Relaxed structures from a DFT study of these cases:
- a Si dangling bond (backed by two Si and one O) with added H near the interface of Hf0.5Zr0.5O2/SiO2 on Si(001)
- a Si dangling bond (backed by two Si and one O) near the interface of Hf0.5Zr0.5O2/SiO2 on Si(001)

They can include metastable forms and reference structures, such as a clean host or a free molecule. Learned potentials proposed many of the starting structures, and made any amorphous part.

A periodic cell (H5Hf17O130Si122Zr16, net moment 1 μB), relaxed in r2SCAN:
290
Lattice="10.8885 0 0 0 10.8885 0 1.0861 -0.355 38.0228" pbc="T T T"
O 2.844 2.756 0.127
O 8.313 8.142 0.183
Si 9.454 9.302 0.247
Si 4.023 3.882 0.275
Si 1.582 1.757 0.404
Si 2.003 7.076 0.374
Si 4.103 9.413 0.411
Si 7.2 6.997 0.487
Si 7.504 1.827 0.565
Si 9.178 3.607 0.596
Si 0.24 8.188 1.525
Si 2.815 0.077 1.597
Si 5.665 2.812 1.643
Si 8.479 0.048 1.707
Si 3.027 5.489 1.717
Si 5.632 8.219 1.736
Si 0.099 2.792 1.845
Si 8.309 5.416 1.789
Si 4.249 1.408 2.955
Si 9.782 6.843 2.977
Si 1.529 9.558 2.994
Si 7.029 9.602 3.04
Si 6.922 4.135 3.148
Si 1.555 4.187 3.064
Si 4.343 6.829 3.127
Si 9.78 1.323 3.185
Si 5.6 0.054 4.353
Si 8.344 2.735 4.425
Si 2.922 2.766 4.373
Si 0.212 5.543 4.412
Si 2.912 8.215 4.386
Si 8.402 8.199 4.366
Si 0.255 -0.024 4.487
Si 5.646 5.494 4.535
Si 6.947 1.391 5.74
Si 9.732 4.147 5.736
Si 1.609 1.389 5.79
Si 4.249 4.104 5.802
Si 1.569 6.869 5.783
Si 7.062 6.865 5.806
Si 9.742 9.525 5.798
Si 4.288 9.566 5.764
Si 8.302 0.013 7.055
Si 0.232 2.814 7.075
Si 5.637 2.752 7.135
Si 2.914 5.494 7.139
Si 5.67 8.215 7.144
Si 2.958 0.038 7.168
Si 8.395 5.471 7.161
Si 0.205 8.177 7.17
Si 9.461 1.654 8.225
Si 4.328 1.393 8.529
Si 1.573 4.134 8.505
Si 6.985 4.119 8.497
Si 4.317 6.814 8.502
Si 9.753 6.817 8.543
Si 1.645 9.474 8.499
Si 7.04 9.566 8.519
H 10.358 0.61 9.121
Si 2.97 2.792 9.841
Si 5.703 0.036 9.882
Si 8.301 2.776 9.877
Si 5.651 5.463 9.871
Si 11.109 5.455 9.897
Si 2.994 8.159 9.879
Si 8.383 8.184 9.887
Si 0.417 10.63 10.071
Si 1.629 1.394 11.141
Si 9.704 4.091 11.212
Si 1.607 6.815 11.24
Si 7.007 6.819 11.238
Si 4.375 9.539 11.219
Si 7.045 1.357 11.305
Si 4.336 4.104 11.29
Si 9.72 9.466 11.352
Si 3.016 0.087 12.461
Si 11.067 2.648 12.452
Si 2.983 5.505 12.625
Si 8.36 5.462 12.597
Si 11.14 8.131 12.647
Si 5.7 8.181 12.649
Si 8.352 -0.04 12.719
Si 5.7 2.728 12.684
Si 1.548 4.026 13.729
Si 1.697 9.599 13.781
Si 4.328 1.308 13.988
Si 9.804 1.315 13.958
Si 9.756 6.78 13.986
Si 7.037 4.121 14.057
Si 4.271 6.918 14.065
Si 7.026 9.472 14.175
Si 2.648 2.508 15.091
Si 10.963 5.15 15.114
Si 0.582 0.174 15.195
Si 8.745 2.954 15.224
Si 5.862 5.767 15.336
Si 3.305 8.769 15.26
Si 5.133 10.388 15.29
Si 8.258 7.838 15.486
O 1.591 1.382 15.636
O 9.878 4.046 15.729
O 7.069 6.767 15.802
H 0.878 5.78 16.184
O 3.063 3.335 16.428
O 8.18 2.183 16.552
O 11.22 10.242 16.597
H 5.423 -0.089 16.694
O 5.101 5.421 16.738
O 2.513 8.645 16.725
O 8.925 8.116 16.969
Si 1.303 9.355 17.571
O 6.487 3.588 17.901
Si 7.857 2.736 18.04
Si 2.593 3.383 17.976
O 10.029 5.919 17.985
O 1.068 3.978 18.09
Si 5.308 4.668 18.144
Si 9.795 7.511 18.21
O 11.239 8.239 18.252
O 9.226 3.483 18.535
O 2.675 1.899 18.587
O 3.827 4.213 18.659
Si 10.505 4.508 18.651
O 1.981 10.257 18.732
O 7.422 1.542 19.012
O 5.927 5.601 19.314
Si 2.073 0.765 19.553
O 9.005 7.745 19.636
O 0.568 1.272 19.918
O 6.643 10.107 20.004
O 10.745 4.785 20.218
Si 7.52 0.573 20.287
O 9.117 0.275 20.445
Si 6.376 5.233 20.829
O 2.941 0.604 20.902
Si 10.378 1.042 21.074
O 7.831 4.595 21.093
Si 9.209 8.026 21.227
Hf 5.995 8.835 21.342
O 5.297 4.183 21.472
O 6.363 6.708 21.526
O 10.4 8.984 21.546
O 7.083 1.232 21.686
O 3.271 5.775 21.706
Zr 9.735 4.496 21.832
O 10.027 2.433 21.904
O 4.141 8.261 21.931
O 7.872 8.619 22.049
O 9.351 6.634 22.104
O 2.865 3.16 22.199
Si 3.904 4.381 22.235
O 1.547 7.688 22.193
O 11.012 0.299 22.372
Si 3.02 7.197 22.416
O 5.396 10.308 22.611
Hf 3.158 1.062 22.813
Zr 0.682 9.242 23.144
O 11.312 4.816 23.174
O 2.571 9.989 23.312
Zr 7.596 6.668 23.366
Hf 6.585 0.877 23.578
O 4.904 1.972 23.615
O 1.595 1.831 23.765
O 3.848 4.61 23.895
O 6.468 5.041 23.853
Hf 10.434 1.565 23.98
O 8.414 1.993 24.035
O 8.867 4.894 23.963
O 3.343 7.213 24.09
O 5.879 7.64 24.088
Hf 1.854 3.841 24.212
Zr 4.431 9.22 24.166
O 11.479 7.847 24.72
Zr 10.437 6.037 24.785
O 8.733 7.483 24.838
O 10.622 10.65 24.792
O 6.251 10.17 24.926
Hf 5.04 5.951 25.025
O 3.715 0.346 25.106
Zr 7.52 3.639 25.063
O 10.991 3.096 25.297
O 1.401 5.487 25.509
O 6.584 1.698 25.587
Zr 4.543 2.232 25.788
O 2.7 3.031 25.953
O 5.591 4.05 25.97
Hf 2.151 7.331 26.066
O 3.709 8.778 26.086
O 6.71 6.291 26.36
O 3.773 6.057 26.565
O 8.623 9.762 26.587
O 9.787 6.006 26.665
Zr 6.82 -0.239 26.813
Hf 8.302 7.598 26.842
Hf 10.526 10.455 26.84
O 1.456 0.8 26.915
O 1.264 9.134 26.928
O 7.998 3.762 26.97
Zr 3.021 10.486 26.966
O 9.929 1.484 27.11
Hf 0.919 2.738 27.202
O 4.715 0.887 27.403
O 6.513 8.802 27.623
Zr 6.492 4.937 27.942
O 1.884 6.88 28.104
O 9.953 7.933 28.11
O 7.286 1.145 28.247
O 10.389 3.935 28.265
O 2.236 3.767 28.391
Hf 8.876 2.519 28.461
O 4.897 3.653 28.477
Zr 3.348 5.478 28.557
O 8.018 6.188 28.609
Hf 9.949 5.872 28.829
O 5.206 6.407 28.922
O 10.6 10.347 28.933
O 2.766 9.713 28.951
Zr 11.704 8.525 29.056
Zr 5.605 1.888 29.268
O 0.896 1.875 29.427
O 7.286 3.479 29.472
Hf 5.768 8.335 29.461
O 5.407 10.473 29.717
O 3.721 1.505 29.956
O 11.066 6.937 30.204
Hf 2.339 2.96 30.281
O 9.243 1.89 30.355
O 2.901 5.095 30.452
O 7.374 8.207 30.457
Hf 3.604 10.366 30.593
Zr 10.874 0.498 30.67
O 9.532 4.691 30.802
O 4.407 8.476 30.97
O 0.895 9.372 30.979
O 5.823 2.53 31.324
Zr 7.904 3.264 31.489
O 1.963 0.874 31.68
O 1.028 3.692 31.72
Si 10.56 4.52 32.027
Si 7.7 8.424 32.023
O 3.474 3.365 32.16
O 7.064 4.976 32.151
Hf 11.153 7.873 32.226
O 2.384 7.224 32.337
O 9.162 7.867 32.291
O 9.867 0.13 32.391
O 7.453 9.975 32.385
Si 4.818 2.609 32.604
Zr 2.499 5.186 32.558
O 7.775 1.723 32.725
O 11.208 5.824 32.711
O 3.206 9.85 32.772
O 6.491 7.623 32.855
Si 8.386 0.264 33.019
O 4.27 1.121 32.988
O 4.722 5.966 33.045
Hf 4.049 7.968 33.034
Si 2.751 0.489 33.072
O 9.741 3.612 33.137
Si 6.369 5.969 33.185
O 5.428 3.342 33.928
O 11.193 8.738 34.009
O 1.923 0.794 34.39
O 2.418 5.234 34.52
O 8.226 0.081 34.64
O 7.183 5.855 34.593
Si 9.969 3.458 34.797
O 3.401 7.651 34.897
O 11.495 2.901 35.133
O 8.775 2.529 35.328
O 9.251 7.49 35.32
O 3.47 2.571 35.404
O 9.632 4.933 35.357
Si 10.744 8.17 35.443
Si 1.943 1.977 35.512
Si 5.097 2.829 35.457
Si 2.431 6.496 35.535
Si 7.792 1.269 35.646
O 6.181 1.602 35.614
Si 8.483 6.082 35.553
O 11.813 7.018 35.831
O 5.424 3.846 36.692
O 10.79 9.268 36.671
O 1.85 1.297 36.981
O 2.867 5.924 36.994
O 8.147 0.816 37.146
O 7.866 6.019 37.055
H 5.84 9.63 37.224
H 10.749 3.67 37.287
O 4.111 7.919 37.956

A periodic cell (H5Hf17O130Si122Zr16, charge -1), relaxed in r2SCAN:
290
Lattice="10.8885 0 0 0 10.8885 0 1.0861 -0.355 38.0228" pbc="T T T"
O 2.855 2.728 0.112
O 8.322 8.11 0.164
Si 4.031 3.855 0.289
Si 9.461 9.27 0.264
Si 1.596 1.731 0.418
Si 2.007 7.052 0.391
Si 4.105 9.387 0.424
Si 7.208 6.972 0.498
Si 7.51 1.799 0.58
Si 9.183 3.577 0.608
Si 0.24 8.151 1.546
Si 2.827 0.053 1.619
Si 8.484 0.016 1.717
Si 5.671 2.785 1.657
Si 3.031 5.461 1.727
Si 5.64 8.195 1.743
Si 8.316 5.389 1.798
Si 0.107 2.762 1.853
Si 4.271 1.38 2.985
Si 9.788 6.796 3.008
Si 1.526 9.533 3.004
Si 1.562 4.156 3.08
Si 4.352 6.804 3.13
Si 7.035 9.573 3.056
Si 9.788 1.289 3.194
Si 6.929 4.111 3.158
Si 5.634 0.035 4.392
Si 2.928 2.737 4.391
Si 8.35 2.706 4.429
Si 2.915 8.188 4.378
Si 8.408 8.17 4.38
Si 0.224 5.495 4.452
Si 5.651 5.47 4.544
Si 0.249 10.829 4.507
Si 1.603 1.366 5.803
Si 6.992 1.374 5.788
Si 4.254 4.083 5.814
Si 9.736 4.082 5.767
Si 7.063 6.839 5.822
Si 1.579 6.858 5.793
Si 4.279 9.544 5.756
Si 9.731 9.492 5.822
Si 8.356 -0.004 7.133
Si 0.209 2.727 7.146
Si 5.64 2.733 7.147
Si 2.915 5.475 7.144
Si 5.64 8.195 7.138
Si 2.953 0.011 7.173
Si 8.397 5.424 7.164
Si 11.09 8.154 7.187
Si 4.31 1.389 8.535
Si 9.714 1.359 8.496
Si 1.574 4.109 8.503
Si 6.993 4.09 8.516
Si 9.78 6.74 8.524
Si 4.302 6.805 8.51
Si 1.571 9.526 8.52
Si 6.964 9.585 8.49
H 9.534 9.305 8.685
Si 8.567 8.374 9.695
Si 5.669 0.039 9.887
Si 11.061 -0.016 9.851
Si 8.352 2.717 9.863
Si 2.976 2.804 9.851
Si 11.114 5.417 9.902
Si 5.697 5.496 9.893
Si 2.961 8.185 9.869
Si 1.574 1.393 11.08
Si 9.685 4.088 11.221
Si 1.586 6.828 11.231
Si 7.098 6.93 11.154
Si 4.354 9.538 11.225
Si 7.033 1.363 11.3
Si 4.347 4.137 11.274
Si 9.736 9.578 11.339
Si 2.97 0.097 12.421
Si 11.073 2.664 12.451
Si 2.98 5.529 12.617
Si 8.334 5.501 12.558
Si 5.716 8.18 12.619
Si 11.121 8.183 12.616
Si 8.335 -0.02 12.739
Si 5.69 2.746 12.669
Si 1.54 4.054 13.729
Si 1.681 9.617 13.779
Si 4.293 1.322 13.944
Si 9.736 6.817 13.948
Si 9.796 1.347 13.959
Si 7.035 4.147 14.031
Si 4.275 6.941 14.051
Si 7.001 9.492 14.171
Si 2.637 2.524 15.076
Si 10.948 5.197 15.091
Si 0.569 0.199 15.19
Si 8.743 3.001 15.208
Si 3.297 8.783 15.246
Si 5.864 5.783 15.318
Si 5.103 10.412 15.264
Si 8.244 7.859 15.468
O 1.583 1.403 15.646
O 9.864 4.102 15.735
O 7.069 6.776 15.81
H 0.854 5.83 16.171
O 3.078 3.335 16.424
O 8.175 2.231 16.545
O 11.212 10.272 16.606
H 5.381 -0.037 16.665
O 5.116 5.417 16.73
O 2.501 8.658 16.721
O 8.918 8.127 16.963
Si 1.297 9.374 17.558
Si 7.865 2.751 18.037
Si 2.599 3.397 17.962
O 6.483 3.589 17.961
O 10.03 5.939 18.003
O 1.073 3.991 18.084
Si 5.306 4.682 18.14
Si 9.79 7.532 18.198
O 11.23 8.266 18.26
O 2.679 1.92 18.598
O 9.231 3.496 18.55
Si 10.511 4.521 18.639
O 3.823 4.233 18.659
O 1.981 10.267 18.731
O 7.461 1.534 19
O 5.914 5.626 19.317
Si 2.073 0.775 19.541
O 9.003 7.762 19.638
O 0.568 1.281 19.918
O 6.651 10.113 20.006
O 10.757 4.785 20.216
Si 7.529 0.58 20.282
O 9.12 0.268 20.475
Si 6.374 5.239 20.82
O 2.938 0.611 20.898
Si 10.387 1.045 21.077
O 7.832 4.606 21.094
Si 9.209 8.03 21.225
Hf 6 8.834 21.33
O 5.3 4.185 21.471
O 6.36 6.708 21.534
O 10.396 8.987 21.567
O 7.077 1.245 21.677
O 3.273 5.779 21.708
Zr 9.741 4.5 21.816
O 10.032 2.434 21.913
O 4.148 8.263 21.944
O 9.355 6.636 22.105
O 7.869 8.617 22.052
O 2.865 3.165 22.2
Si 3.907 4.384 22.231
O 1.552 7.693 22.197
O 11.035 0.305 22.373
Si 3.024 7.2 22.42
O 5.408 10.302 22.607
Hf 3.156 1.063 22.802
Zr 0.688 9.246 23.149
O 11.315 4.816 23.174
O 2.581 9.992 23.315
Zr 7.598 6.662 23.361
Hf 6.589 0.878 23.567
O 4.903 1.966 23.612
O 1.603 1.834 23.771
O 3.853 4.61 23.893
O 6.471 5.035 23.856
Hf 10.441 1.568 23.977
O 8.419 1.989 24.035
O 8.869 4.892 23.966
O 3.345 7.211 24.094
O 5.884 7.633 24.099
Hf 1.859 3.843 24.21
Zr 4.441 9.218 24.164
O 11.482 7.848 24.724
Zr 10.44 6.037 24.782
O 8.735 7.479 24.838
O 10.628 10.652 24.792
O 6.261 10.169 24.921
Hf 5.045 5.946 25.028
O 3.725 0.34 25.116
Zr 7.526 3.636 25.063
O 10.996 3.095 25.299
O 1.404 5.487 25.509
O 6.587 1.695 25.582
Zr 4.547 2.224 25.786
O 2.706 3.031 25.953
O 5.596 4.045 25.974
Hf 2.157 7.329 26.066
O 3.716 8.773 26.088
O 6.716 6.285 26.365
O 3.776 6.052 26.566
O 8.632 9.757 26.588
O 9.792 6.003 26.664
Zr 6.83 -0.241 26.807
Hf 8.309 7.592 26.841
Hf 10.535 10.451 26.84
O 1.466 0.796 26.916
O 1.272 9.131 26.932
O 8.005 3.756 26.971
Zr 3.031 10.48 26.971
O 9.938 1.48 27.111
Hf 0.927 2.734 27.202
O 4.724 0.885 27.406
O 6.518 8.802 27.623
Zr 6.499 4.93 27.944
O 1.892 6.878 28.105
O 9.959 7.927 28.114
O 7.295 1.14 28.244
O 10.397 3.931 28.265
O 2.242 3.763 28.39
Hf 8.885 2.514 28.463
O 4.904 3.651 28.483
Zr 3.354 5.474 28.56
O 8.024 6.181 28.611
Hf 9.956 5.866 28.831
O 5.212 6.404 28.921
O 10.608 10.342 28.933
O 2.774 9.709 28.959
Zr 11.71 8.518 29.061
Zr 5.614 1.882 29.271
O 0.904 1.87 29.427
O 7.295 3.472 29.474
Hf 5.775 8.332 29.461
O 5.418 10.472 29.722
O 3.728 1.499 29.954
O 11.075 6.927 30.203
Hf 2.348 2.955 30.281
O 9.252 1.883 30.354
O 2.909 5.088 30.452
O 7.379 8.197 30.456
Hf 3.616 10.362 30.599
Zr 10.882 0.491 30.672
O 9.541 4.682 30.803
O 4.416 8.471 30.971
O 0.894 9.363 30.982
O 5.83 2.524 31.324
Zr 7.912 3.256 31.494
O 1.97 0.863 31.678
O 1.036 3.682 31.72
Si 10.567 4.508 32.031
Si 7.707 8.412 32.024
O 7.07 4.968 32.149
O 3.482 3.356 32.159
Hf 11.161 7.865 32.237
O 2.392 7.214 32.337
O 9.169 7.853 32.285
O 9.874 0.122 32.39
O 7.463 9.964 32.381
Si 4.825 2.599 32.608
Zr 2.507 5.175 32.565
O 7.78 1.709 32.718
O 11.217 5.814 32.712
O 3.21 9.838 32.771
O 6.5 7.612 32.856
Si 8.393 0.253 33.022
O 4.276 1.107 32.975
O 4.73 5.956 33.043
Hf 4.054 7.956 33.043
Si 2.755 0.478 33.075
O 9.748 3.599 33.137
Si 6.378 5.958 33.189
O 5.435 3.327 33.931
O 11.191 8.728 34.015
O 1.927 0.781 34.39
O 2.434 5.222 34.52
O 8.232 0.068 34.638
O 7.19 5.841 34.594
Si 9.977 3.442 34.804
O 3.407 7.636 34.896
O 11.504 2.884 35.129
O 8.779 2.512 35.319
O 9.256 7.473 35.314
O 3.477 2.554 35.393
O 9.638 4.918 35.352
Si 1.952 1.958 35.523
Si 5.104 2.813 35.467
Si 2.439 6.479 35.545
Si 10.747 8.154 35.453
O 6.187 1.583 35.606
Si 8.488 6.066 35.564
Si 7.798 1.252 35.655
O 11.816 6.995 35.812
O 5.434 3.826 36.697
O 10.805 9.243 36.681
O 1.864 1.273 36.983
O 2.87 5.908 36.998
O 8.157 0.8 37.147
O 7.87 5.996 37.058
H 5.834 9.602 37.23
H 10.741 3.63 37.289
O 4.11 7.896 37.959

A periodic cell (H5Hf17O130Si122Zr16, charge +1), relaxed in HSE06:
290
Lattice="10.8885 0 0 0 10.8885 0 1.0861 -0.355 38.0228" pbc="T T T"
O 2.874 2.713 0.191
O 8.322 8.118 0.247
Si 4.047 3.842 0.283
Si 9.476 9.259 0.257
Si 1.608 1.717 0.412
Si 2.022 7.033 0.354
Si 4.122 9.378 0.416
Si 7.213 6.964 0.498
Si 7.537 1.795 0.556
Si 9.198 3.576 0.612
Si 0.252 8.115 1.518
Si 2.843 0.042 1.607
Si 5.707 2.781 1.638
Si 8.501 0.015 1.71
Si 3.042 5.455 1.713
Si 5.645 8.186 1.747
Si 0.116 2.753 1.848
Si 8.319 5.377 1.805
Si 4.318 1.361 2.941
Si 9.799 6.786 2.997
Si 1.552 9.486 2.959
Si 7.051 9.567 3.041
Si 1.564 4.155 3.058
Si 4.354 6.791 3.126
Si 9.796 1.298 3.19
Si 6.939 4.096 3.163
Si 3.003 2.765 4.314
Si 5.648 0.019 4.38
Si 8.352 2.693 4.447
Si 0.233 5.491 4.444
Si 2.925 8.176 4.382
Si 8.414 8.161 4.367
Si 0.241 10.762 4.433
Si 5.655 5.462 4.537
Si 1.842 1.146 5.555
Si 6.978 1.363 5.788
Si 4.264 4.083 5.817
Si 9.675 4.155 5.764
Si 1.572 6.852 5.787
Si 7.05 6.852 5.806
Si 4.311 9.522 5.756
Si 9.736 9.486 5.811
H 0.853 2.076 6.377
Si 8.353 -0.004 7.114
Si 5.644 2.734 7.149
Si 2.916 5.486 7.134
Si 3.003 -0.027 7.197
Si 8.36 5.488 7.188
Si 0.206 8.154 7.175
Si 5.666 8.191 7.15
Si 10.873 2.957 7.377
Si 9.651 1.337 8.549
Si 4.32 1.399 8.541
Si 6.986 4.096 8.517
Si 4.291 6.819 8.508
Si 1.556 9.528 8.513
Si 7.023 9.554 8.52
Si 1.592 4.181 8.562
Si 9.737 6.823 8.559
Si 5.689 0.034 9.887
Si 11.059 -0.015 9.858
Si 8.31 2.728 9.902
Si 2.953 2.786 9.869
Si 5.638 5.457 9.882
Si 11.082 5.479 9.935
Si 2.946 8.192 9.873
Si 8.36 8.19 9.899
Si 1.554 1.39 11.102
Si 9.675 4.095 11.229
Si 6.981 6.826 11.242
Si 4.35 9.545 11.217
Si 7.001 1.367 11.326
Si 4.311 4.12 11.298
Si 1.582 6.85 11.252
Si 9.696 9.548 11.29
Si 2.965 0.096 12.421
Si 11.051 2.664 12.459
Si 2.959 5.533 12.627
Si 8.327 5.475 12.601
Si 11.1 8.194 12.607
Si 8.32 -0.028 12.719
Si 5.66 2.744 12.691
Si 5.675 8.191 12.651
Si 1.523 4.057 13.725
Si 1.665 9.625 13.766
Si 4.265 1.322 13.957
Si 9.772 1.333 13.951
Si 9.722 6.831 13.952
Si 7.001 4.136 14.054
Si 4.25 6.934 14.07
Si 6.996 9.488 14.174
Si 2.611 2.536 15.089
Si 10.927 5.194 15.084
Si 0.55 0.197 15.184
Si 8.713 2.977 15.212
Si 3.274 8.788 15.239
Si 5.842 5.781 15.343
Si 5.09 10.41 15.254
Si 8.237 7.861 15.489
O 1.544 1.416 15.604
O 9.831 4.096 15.664
O 7.054 6.782 15.768
H 0.829 5.817 16.165
O 3.034 3.349 16.421
O 8.166 2.205 16.537
O 11.206 10.262 16.577
H 5.373 -0.048 16.651
O 5.106 5.431 16.745
O 2.489 8.671 16.697
O 8.91 8.117 16.964
Si 1.289 9.382 17.559
O 6.467 3.576 17.891
Si 7.849 2.745 18.035
Si 2.573 3.405 17.976
O 10.034 5.945 17.993
O 1.056 4.013 18.084
Si 5.305 4.667 18.151
Si 9.787 7.531 18.216
O 11.226 8.268 18.23
O 9.213 3.513 18.496
O 2.645 1.922 18.579
O 3.817 4.225 18.643
Si 10.492 4.528 18.659
O 1.976 10.284 18.704
O 7.442 1.545 19.004
O 5.933 5.586 19.32
Si 2.06 0.782 19.549
O 9.014 7.771 19.641
O 11.442 1.268 19.917
O 6.642 10.116 20
O 10.711 4.772 20.226
Si 7.516 0.578 20.287
O 9.111 0.281 20.457
Si 6.373 5.23 20.843
O 2.934 0.622 20.886
Si 10.373 1.045 21.083
O 7.82 4.585 21.111
Si 9.202 8.023 21.241
Hf 5.994 8.836 21.337
O 5.282 4.195 21.478
O 6.361 6.706 21.528
O 10.385 8.973 21.594
O 7.07 1.238 21.679
O 3.259 5.79 21.716
O 10.026 2.435 21.91
Zr 9.718 4.495 21.851
O 4.15 8.266 21.935
O 7.861 8.608 22.05
O 9.327 6.622 22.098
O 2.858 3.179 22.209
Si 3.893 4.399 22.244
O 1.558 7.718 22.195
O 11.012 0.3 22.373
Si 3.023 7.215 22.423
O 5.418 10.291 22.623
Hf 3.14 1.072 22.805
O 11.283 4.815 23.185
Zr 0.693 9.252 23.154
O 2.584 9.999 23.309
Zr 7.585 6.67 23.372
Hf 6.582 0.882 23.575
O 4.886 1.955 23.613
O 1.586 1.846 23.753
O 3.844 4.625 23.898
O 6.468 5.049 23.869
Hf 10.433 1.575 23.98
O 8.408 2.01 24.04
O 8.855 4.903 23.971
O 3.345 7.233 24.093
O 5.878 7.639 24.099
Hf 1.847 3.852 24.219
Zr 4.437 9.228 24.173
O 11.47 7.855 24.714
O 10.631 -0.226 24.792
Zr 10.428 6.048 24.782
O 8.726 7.471 24.835
O 6.239 10.186 24.941
Hf 5.039 5.951 25.039
O 3.709 0.347 25.121
Zr 7.507 3.645 25.071
O 11.002 3.09 25.304
O 1.387 5.503 25.497
O 6.573 1.712 25.57
Zr 4.537 2.22 25.771
O 2.704 3.032 25.944
O 5.585 4.047 25.98
Hf 2.148 7.34 26.064
O 3.701 8.791 26.08
O 6.705 6.288 26.377
O 3.759 6.065 26.568
O 8.626 9.77 26.585
O 9.789 6.014 26.659
Zr 6.83 -0.238 26.813
Hf 8.305 7.597 26.841
Hf 10.535 10.46 26.837
O 1.465 0.797 26.924
O 1.269 9.138 26.932
O 7.986 3.764 26.97
Zr 3.025 10.49 26.969
O 9.943 1.487 27.119
Hf 0.928 2.736 27.205
O 4.709 0.909 27.398
O 6.531 8.814 27.625
Zr 6.498 4.94 27.947
O 1.892 6.888 28.107
O 9.963 7.93 28.105
O 7.274 1.156 28.233
O 10.39 3.935 28.265
O 2.247 3.776 28.389
Hf 8.875 2.522 28.453
O 4.912 3.672 28.509
Zr 3.352 5.487 28.552
O 8.025 6.183 28.605
Hf 9.958 5.877 28.814
O 5.204 6.413 28.912
O 2.77 9.712 28.948
O 10.616 10.343 28.93
Zr 11.709 8.527 29.047
Zr 5.607 1.898 29.258
O 0.916 1.876 29.442
O 7.295 3.474 29.479
Hf 5.783 8.339 29.457
O 5.405 10.465 29.694
O 3.742 1.507 29.967
O 11.067 6.946 30.196
O 9.25 1.878 30.341
Hf 2.361 2.967 30.274
O 2.905 5.101 30.444
O 7.385 8.216 30.461
Hf 3.615 10.365 30.584
Zr 10.885 0.495 30.652
O 9.55 4.66 30.831
O 4.43 8.483 30.976
O 0.901 9.367 30.964
O 5.852 2.506 31.33
Zr 7.922 3.252 31.477
O 1.975 0.857 31.683
O 1.066 3.694 31.729
Si 10.591 4.504 32.042
Si 7.724 8.428 32.021
O 3.512 3.384 32.144
O 7.094 4.948 32.181
Hf 11.169 7.867 32.209
O 2.412 7.22 32.338
O 9.184 7.876 32.29
O 9.891 0.124 32.372
O 7.475 9.975 32.392
Zr 2.522 5.191 32.535
Si 4.835 2.605 32.596
O 7.822 1.728 32.729
O 11.24 5.821 32.697
O 3.235 9.849 32.775
O 6.529 7.614 32.857
Si 8.419 0.264 33.007
O 4.27 1.132 32.996
O 4.759 5.971 33.049
Hf 4.078 7.964 33.025
Si 2.764 0.481 33.069
O 9.805 3.599 33.173
Si 6.403 5.966 33.189
O 5.436 3.32 33.938
O 11.212 8.705 34.019
O 1.943 0.785 34.395
O 2.445 5.23 34.499
O 8.267 0.074 34.632
O 7.211 5.856 34.607
Si 10.012 3.441 34.82
O 3.438 7.644 34.9
O 11.531 2.884 35.191
O 3.502 2.533 35.447
O 8.826 2.507 35.359
O 9.651 4.905 35.396
O 9.29 7.459 35.358
Si 10.781 8.138 35.448
Si 1.974 1.948 35.527
Si 5.125 2.796 35.457
Si 2.472 6.483 35.513
Si 7.833 1.252 35.639
O 6.224 1.588 35.619
Si 8.508 6.059 35.565
O 11.862 7.006 35.852
O 5.444 3.797 36.714
O 10.813 9.224 36.696
O 1.889 1.255 36.998
O 2.913 5.897 36.974
O 8.173 0.792 37.147
O 7.887 5.999 37.071
H 5.86 9.592 37.232
H 10.783 3.66 37.318
O 4.117 7.896 37.989
